DFT results

According to ωB97M-V/SMD//B3LYP-D4, the aqueous cleavage of the Si-O bond of Si(CH3)(OH)2-OSiH3 (a cluster model of a low-k organosilicate) by H3PO4 (2 further explicit waters, etchant at 1 mol/L, associative path) (remark: this method missed its lab check; the change with temperature is unreliable) has a Gibbs energy barrier at 80 °C (largest rise from the reactants or any minimum reached first) of 89.7 kJ/mol, a log10 of the Eyring rate per bond in s⁻¹ (80 °C, 1 mol/L of etchant) of -0.4, a Gibbs energy barrier at 160 °C (largest rise from the reactants or any minimum reached first) of 104.6 kJ/mol and a log10 of the Eyring rate per bond in s⁻¹ (160 °C, 1 mol/L of etchant) of 0.3. According to ωB97M-V/SMD//B3LYP-D4, the breaking of the Si–N bond by two molecules of aqueous HF in a Si(OH)2F-NHSiH3 cluster representing silicon nitride (3 further explicit waters, etchant at 1 mol/L, its parts already together, associative path) (remark: this method missed its lab check; the change with temperature is unreliable; ωB97M-V's Si-N barriers are far below those from measured etch rates) has a Gibbs energy barrier at 80 °C (largest rise from the reactants or any minimum reached first) of 50.3 kJ/mol and a log10 of the Eyring rate per bond in s⁻¹ (80 °C, 1 mol/L of preassociated etchant) of 5.4. At the ωB97M-V/SMD//B3LYP-D4 level, the reaction of water with Ge(OH)3-OSiH3 (SiGe oxide cluster model) that breaks the Ge–O bond in aqueous solution (2 further explicit waters, in pure water, associative path) (remark: this method missed its lab check; the change with temperature is unreliable) shows a Gibbs energy barrier at 80 °C (largest rise from the reactants or any minimum reached first) of 74.2 kJ/mol, a log10 of the Eyring rate per bond in s⁻¹ (80 °C, in pure water) of 1.9, a Gibbs energy barrier at 160 °C (largest rise from the reactants or any minimum reached first) of 91.4 kJ/mol and a log10 of the Eyring rate per bond in s⁻¹ (160 °C, in pure water) of 1.9. At the ωB97M-V/SMD//B3LYP-D4 level, the aqueous cleavage of the Ge-O bond of Ge(OH)3-OSiH3 (a cluster model of SiGe's oxide) by acid hydrolysis with H3O⁺ (4 further explicit waters, etchant at 1 mol/L, associative path) (remark: this method missed its lab check; the change with temperature is unreliable; probably too high, as the hydronium must stay beside the bond) shows a Gibbs energy barrier at 80 °C (largest rise from the reactants or any minimum reached first) of 65.3 kJ/mol, a log10 of the Eyring rate per bond in s⁻¹ (80 °C, 1 mol/L of etchant) of 3.2, a Gibbs energy barrier at 160 °C (largest rise from the reactants or any minimum reached first) of 83.2 kJ/mol and a log10 of the Eyring rate per bond in s⁻¹ (160 °C, 1 mol/L of etchant) of 2.9.